neutral Fe atom interacting with a neutral Pb atom in vacuum, lowest electronic state obtained, classical binary collision, repulsive part of the potential only, energy in the centre-of-mass frame | scalar-relativistic MP2 (remark: not checked against measurements; less sure, as one determinant describes the pair poorly) | momentum-transfer cross section (at 100 eV): 4.80 Å² | momentum-transfer cross section (at 300 eV): 3.02 Å²
Si–Si cleavage step in silicon wet etching by aqueous HF/acetic acid (cluster model Si(OH)₃-SiH₃), with 3 extra water molecules treated explicitly, 1 mol L⁻¹ preassembled etchant, via an associative pathway | B3LYP-D4/C-PCM (remark: this method missed its lab check) | Gibbs energy rise at 25 °C (between the two points that set ωB97M-V's barrier): 86.6 kJ/mol
InGaZnO₄ in a low-density amorphous state at 4.75 g/cm³, In atom (bonded to 5 O; 3.60 Å from the defect) at an O vacancy holding one H (charge +1; as H on metal; the missing O was bonded to 2 Ga and 1 Zn; nearest metals Zn at 2.0 Å, Ga at 2.5 Å, Ga at 3.3 Å, In at 3.6 Å and In at 3.7 Å) | LAK on r²SCAN geometries (remark: such values missed their lab check, which had only other elements; a learned potential made the glass; includes a lasting rearrangement of the glass) | quadrupole coupling C_Q of ¹¹⁵In: 86 MHz
rock-salt titanium nitride in No. 225, vacancy-mediated tantalum diffusion on the titanium sublattice, path: the lowest for long-range travel | PBEsol (remark: a rival form or path lies close; not checked against measurements) | migration barrier at a hydrostatic volume change of -1.5%: 5.210 eV | migration barrier at a hydrostatic volume change of +1.5%: 4.856 eV | migration barrier at +2% biaxial strain in the (001) plane in the most favourable orientation: 4.274 eV | migration barrier at -1% strain under uniaxial stress along [100] in the most favourable orientation: 4.924 eV | migration barrier at +1% strain under uniaxial stress along [100] in the most favourable orientation: 4.877 eV
gaseous Rh(C2H4)2(HCOO) | ωB97X-D3(BJ) | dipole moment: 1.79 D
hydrogen-terminated germanium (100)-(2×1) with one hydrogen atom at each end of every dimer, band of the antisymmetric C-H stretch of CH3 bonded to N (6 modes per cell) at the reacting site after the step Ge-H* + Hf(NEtMe)4 → Ge-Hf(NEtMe)3* + HNEtMe, 1.3 nm² surface cell | rev-vdW-DF2 (remark: the product may have lower forms) | harmonic wavenumber (intensity-weighted mean): 2900 cm-1
bare C54 TiSi₂(001) surface, tetrakis(dimethylamido)hafnium adsorbed on a full inhibitor layer of acetylacetone (enol) (bound by Hacac → C5H7O2* + H*; 2.6 per nm²), surface cell area 1.57 nm² | r²SCAN+rVV10 (remark: the slab has a lower form) | shortest distance from the molecule's H to an inhibitor's H: 2.15 Å | height of the precursor's Hf above the undisturbed layer's top heavy atom: 3.2 Å | net Bader charge of the adsorbed molecule: 0.01 e
clean Si(001)-2×1 with +1.5% in-plane biaxial strain, reaction SiH2Cl2(g) → SiH2Cl* + Cl* (dissociative adsorption; the two halves go to the two atoms of one dimer) at whichever two nearby dimer atoms give the lowest path (bare Si and bare Si), 2.44 nm² supercell | rev-vdW-DF2//r²SCAN+rVV10 (remark: r2SCAN+rVV10 missed its lab check on barriers; a barrierless path may exist) | activation barrier (from the adsorbed state): 0.15 eV | transition-state energy (relative to the separated reactants): -0.27 eV | reverse barrier: 1.97 eV | overall barrier (largest rise from any state to a later one): 0.15 eV
the gas-phase reaction Co(iPr-amd)2 → Co(CH3CH(CH3)NC(CH3)NCHCH3)(iPr-amd) + CH3, iPr-amd: N,N'-diisopropylacetamidinate | a collision-limit estimate on PBE0-D3(BJ) with Lindemann falloff (remark: not checked against measurements; a ground state's spin is unsure) | log10 of an upper bound on the rate constant in s⁻¹ (300 °C, in 100 Pa of N2): -8.4
substitutional sulfur impurity on a host site 0.7 Å below the stepped (211) face of iridium, S shifts off the site during geometry optimization | r²SCAN+rVV10 on rescaled rev-vdW-DF2 geometries (remark: the same calculation in rev-vdW-DF2 missed its lab check on pure metals; metastable, as the impurity lies lower away from the site) | substitution energy (S taken from gaseous H2S minus H2, Ir returned to solid Ir): -0.32 eV | segregation energy (from the like site 4.6 Å deep, negative if this site is favored): -3.03 eV
the bcc W(110) / about 10 Å of melt-quenched Ti2ON / bcc W(110) junction, the lowest in energy of 3 small samples, listed from the bottom up, close-packed rows parallel | PBEsol + Landauer transport (remark: the same calculation in r2SCAN missed its lab check on sharp joins of pure metals; a learned potential made the glass; the film has reacted with the leads; its magnetic state is unsure) | specific resistance of one spin channel alone (spin up): 10.2 fΩ m² | specific resistance of one spin channel alone (spin down): 10.2 fΩ m²
cubic yttrium oxide in No. 206, calcium substituting for yttrium (Ca_Y), Wyckoff 8a site, 6-fold coordinated by O, mean neighbour distance 2.28 Å | HSE06 | distance from the Ca atom to its nearest neighbour, O (charge +2): 2.20 Å | displacement of the Ca atom from the lattice site (charge +2): 0.38 Å | distance from the Ca atom to its nearest neighbour, O (charge +1): 2.22 Å | displacement of the Ca atom from the lattice site (charge +1): 0.32 Å | distance from the Ca atom to its nearest neighbour, O (charge 0): 2.29 Å | displacement of the Ca atom from the lattice site (charge 0): 0.10 Å